First-principles data

The reaction SiHCl3(g) → SiCl3* + H* (dissociative adsorption) at two neighbouring top atoms (bare Si and bare Si) on otherwise H-terminated Si(111) (1.15 nm² surface cell) was studied in transition-state theory on rev-vdW-DF2//r2SCAN+rVV10 (remark: r2SCAN+rVV10 missed its lab check on barriers), where its log rate (base 10, s⁻¹ per free site) with the gas at 1 Torr as the initial state, at 400 °C equals 4.2, its log rate (base 10, s⁻¹ per free site) with the gas at 1 Torr as the initial state, at 600 °C equals 3.7, its log rate (base 10, s⁻¹ per free site) with the gas at 1 Torr as the initial state, at 800 °C equals 3.5 and its log rate (base 10, s⁻¹ per free site) with the gas at 1 Torr as the initial state, at 1000 °C equals 3.3.